Calculated properties

We ran r2SCAN on Y2AuAl6Ge4 in R-3m and found that its λ_dip (reflectance) is 410 nm and its dip reflectivity R_dip is 46 %.

When K2HgBrCl3 in R-3m is calculated with r2SCAN+rVV10, the hole eff. mass (ab plane) is 3.1 mₑ and the hole mass parallel to the c-axis is 8.5 mₑ.

When Au2 Ga2 La1 Zn1 in P-3m1 is calculated with r2SCAN, the ε″ (interband, 3 eV) is 16 and the ε″ (interband, 5 eV) is 7.2.

We ran r2SCAN on B6 Hf2 Ta1 in P6/mmm and found that its DOS at EF is 0.19 per eV per atom.